DFT results

compound; symmetry; system; method; remark; V/N [Å³/atom]
NbRuRhCu; Pmmm; -; DFT-HSE06; -; 14
ScNbMoGa; P4mm; -0.5% biaxial strain in the (110) plane; r2SCAN+rVV10; -; 17
MgHfNi2; Fm-3m; -; optB88-vdW; -; 15
monoclinic Na₂Ga₂S₃Se; C2; -; DFT (LDA); -; 22
rhombohedral BaRh₂Si; R-3m; -; r2SCAN+rVV10; -; 21
trigonal NaRuF₆; P312; -; DFT-HSE06; -; 15
tetragonal Al₂TeSe₄; I4/m; -3% uniaxial strain parallel to [110]; DFT (LDA); -; 24
tetragonal NbPt₄; I4/m; -; DFT-PBEsol; -; 15
monoclinic Ba₃Mg₃Pd₃ZnCd₂; Cm; -; DFT-PBEsol; -; 27
orthorhombic MgZr₃N; Pmmm; biaxial ε∥ = -3.6%, (100) plane; DFT-r2SCAN; -; 18
orthorhombic WNi; Pmma; -; DFT-HSE06; -; 13
Sc2Pd2HgAu; Amm2; -; MS-PBEl; -; 18
cubic HfNiBi; F-43m; biaxial ε∥ = -1.5%, (110) plane; DFT-r2SCAN; -; 20
cubic Cs₂LiAlCl₆; Fm-3m; under an applied pressure of 1 GPa; DFT-PBEsol; -; 24
TiCu3; P4/mmm; -; DFT-r2SCAN; doubtful; 13
monoclinic Y₂In₂Se₅S; Cm; -1.5% uniaxial strain parallel to [001]; PET-OMat-S+D3(BJ) (machine-learned potential); -; 28